rev-vdW-DF2 run on SiH₂Cl₂(ads) on TiSi₂(111) (C54 phase, Si-terminated, precovered with N(CH₃)₂ at 3.7 × 10¹⁴ cm⁻²), periodic surface cell of 1.36 square nanometres (remark: this method missed its lab check on clean surfaces; an adsorbed state may be short-lived; it may split as it lands; it binds differently on the clean surface) finished: adsorption energy relative to that on the clean surface (positive = destabilized) = 0.11 eV
LAK ΔSCF on r2SCAN geometries run on amorphous oxide with a metal composition of In:Ga:Zn = 2:1:1, In atom (neighbours O at 2.14, 2.17, 2.22, 2.26 and 2.31 Å; H at 1.97 Å; nearest metal Zn at 3.02 Å; 1.97 Å from the defect) at an O vacancy holding one H (charge +1; as H on metal; the missing O was bonded to 2 In, 1 Ga and 1 Zn; nearest metals In at 2.1 Å, Zn at 2.2 Å, In at 2.2 Å, Ga at 2.5 Å and Zn at 3.0 Å) (remark: not checked against measurements; a learned potential made the glass; without the cell's charged background, about 0.2 eV higher per unit of positive charge) finished: In 3d chemical shift in binding energy, referenced to the average of all In sites in the defect-free film = 0.28 eV
transition-state theory on RPBE//r2SCAN+rVV10 run on 2×1-reconstructed Si(001) with all other surface sites terminated by Cl, reaction AsH2C(CH3)3(g) → AsHC(CH3)3* + H* (dissociative adsorption) at the two atoms of one dimer (bare Si and bare Si), computational cell spanning 2.36 nm^2 (remark: r2SCAN+rVV10 missed its lab check on barriers) finished: log_10 k(400 °C) for barrier crossing by the adsorbed reactant (k in s⁻¹) = 9.1, log_10 k(600 °C) for barrier crossing by the adsorbed reactant (k in s⁻¹) = 10.0, log_10 k(800 °C) for barrier crossing by the adsorbed reactant (k in s⁻¹) = 10.6, log_10 k(1000 °C) for barrier crossing by the adsorbed reactant (k in s⁻¹) = 11.0
rev-vdW-DF2 run on saturated AlN(101̄0) with one Al–NH₂ bond per topmost Al and one N–H bond per topmost N, band of the bend of NH bonded to three Al (the lower in wavenumber of 2 such; one mode per cell) at the reacting site after the step N-H* + MoO2Cl2 → N-MoO2Cl* + HCl, slab model with a cell area of 0.9 nm² (remark: the product may have lower forms) finished: harmonic normal-mode frequency = 954 cm⁻¹